TaCo4Al5 (P4/mmm), +1% biaxial strain in the (001) plane
functional: HISS
density of states within about 0.2 eV of the Fermi level: 0.233 states/eV per atom

Co-Pt-Cu compound CoPt<sub>2</sub>Cu<sub>2</sub> (P-3m1), on the lattice of CoNi2Cu2
functional: DFT (PBEsol)
density of states within about 0.2 eV of the Fermi level: 0.618 states/eV per atom
spin polarisation near the Fermi level: -49.71 %
largest spin moment on one atom: 1.608 μB

Ag2SnSbSe4 (P2/m)
functional: r2SCAN+rVV10
density of states within about 0.2 eV of the Fermi level: 0.210 states/eV per atom

Fe7Pb (I4/mmm)
functional: r2SCAN meta-GGA
density of states within about 0.2 eV of the Fermi level: 0.567 states/eV per atom
spin polarisation near the Fermi level: -40.60 %
largest spin moment on one atom: 2.815 μB

HfTiVTe<sub>6</sub> (hafnium titanium vanadium telluride) (P3m1), -1.6% biaxial strain in the (0001) plane
functional: r2SCAN+D3(BJ)
density of states within about 0.2 eV of the Fermi level: 0.501 states/eV per atom
spin polarisation near the Fermi level: 43.43 %
largest spin moment on one atom: 1.667 μB
energy relative to the unstrained cell: 3.776 meV/atom
mean in-plane stress, positive in tension: -1.404 GPa

V6W (R-3)
functional: r2SCAN meta-GGA
density of states within about 0.2 eV of the Fermi level: 1.425 states/eV per atom

SrIn (P63/mmc)
functional: HSE12s
remark: doubtful
density of states within about 0.2 eV of the Fermi level: 0.482 states/eV per atom

Nb7Mo (P4/mmm), -0.75% biaxial strain in the (110) plane
functional: MS-B86bl
density of states within about 0.2 eV of the Fermi level: 1.281 states/eV per atom